First-principles data

CH$_{3}$CO* → CH$_{3}$* + CO* on W(110) by RPBE//rev-vdW-DF2 (remark: not checked against measurements) → surface reaction energy ΔE, each adsorbate in its own cell 0.04 eV
near-interface regular Zr–O bond, a-ZrO$_{2}$ on a-SiO$_{2}$, 2.1 Å into the amorphous ZrO2 from interface 1, total charge 0, reaction: Zr-O + H2 → Zr-H + H-O by r2SCAN+rVV10 (remark: one path at one site in one model; not checked against measurements) → forward energy barrier 2.23 eV, E$_{a}$,rev 0.32 eV, energy of reaction (final minus initial state) 1.91 eV
RhF5 (P21/c) by rev-vdW-DF2 (remark: open d shells are described poorly without a U; only collinear orders in a small cell were searched) → net moment m per formula unit 2 Bohr magnetons, maximum atomic magnetic moment μ$_{max}$ 1.10 Bohr magnetons
layered hexagonal (held flat) GaN with Y on 41.7% of the cation sites, stress-free, one quasi-random Ga28Y20N48 cell by r2SCAN+rVV10 (remark: not checked against measurements) → lattice parameter a 3.618 Å, unit-cell dimension along the c axis 4.799 Å
α-alumina (R$\bar{3}$c, rhombohedral), phosphorus substituting for oxygen, N↑ − N↓ equivalent to 1 μB at q = +2 and 0 μB at q = +1, higher-lying local minimum at q = +1 by HISS (remark: one charge is never the lowest (negative U); such values missed their lab check) → ΔE$_{rel}$ at q = +2, initial geometry q = +1 1.50 eV, Huang–Rhys factor on the q = +2 potential energy surface, starting from the q = +1 structure 29, effective phonon frequency ħΩ for charge state +2 in the +2/+1 configuration coordinate diagram 44 meV, ΔE$_{rel}$ at q = +1, initial geometry q = +2 1.66 eV, Huang–Rhys factor on the q = +1 potential energy surface, starting from the q = +2 structure 32, effective phonon frequency ħΩ for charge state +1 in the +2/+1 configuration coordinate diagram 45 meV
a-InGaZnO (In:Ga:Zn = 5:1:6), O atom (bonded to 1 In and 2 Zn; 1.72 Å from the defect) at interstitial H (charge +1; as a hydroxyl; nearest metals In at 2.5 Å, In at 2.7 Å, In at 2.7 Å, Zn at 2.8 Å and Zn at 3.0 Å) by LAK on r2SCAN geometries (remark: such values missed their lab check; a learned potential made the glass) → ¹⁷O QCC (C_Q) 4.10 MHz
sellaite (magnesium fluoride), nickel substituting for magnesium by DFT-HSE06 (remark: this charge state isn't settled) → closest nickel–fluorine distance, charge state +1 1.87 Å, Δr(Ni) from the lattice site, q = +1 0.00 Å, closest nickel–fluorine distance, charge state -1 2.05 Å, Δr(Ni) from the lattice site, q = -1 0.00 Å
*MoOBr$_{4}$ → *MoBr$_{4}$ + *O on t-MoSi$_{2}$(112) (tetragonal phase, Si-terminated) by RPBE//rev-vdW-DF2 (remark: this method puts whole depositions too far uphill; the surface itself rearranges) → surface reaction energy ΔE, each adsorbate in its own cell -0.06 eV
the gas-phase ion-pair formation e⁻ + CI3 → CI2⁺ + I⁻ + e⁻ by B2GP-PLYP-D3(BJ)//ωB97X-D3(BJ) (remark: not checked against measurements) → 0 K thermochemical limit for the reaction 7.08 eV
Cr$_{5}$B$_{3}$ (I4/mcm, tetragonal), crystal structure from r2SCAN by DFT-PBEsol → average carrier speed at the Fermi level 3.18 ×10⁵ m/s
third transition state in the aqueous cleavage of the Si-O bond of Si(OSi(OH)3)(OH)2-OSi(OH)3 (a cluster model of SiO2) by HF2⁻, 3 further explicit waters, etchant at 1 mol/L, associative path; at this point: Si-O breaks by ωB97M-V/SMD//B3LYP-D4 → Si-O WBO (bond to leaving group) 0.19, IAO charge on the central Si atom 1.96 e, IAO partial charge of the leaving oxygen atom -0.88 e
Ru (P63/mmc), randomly placed interstitial B atoms, 12.0 per 100 lattice sites by DFT-PBEsol → root mean square deviation (RMSD) of atomic positions from the lattice sites 0.15 Å, largest principal strain against the perfect crystal at equal volume (in any cell, uncertain by up to 2 points) 1.2 %, average number of Ru neighbors per interstitial atom 6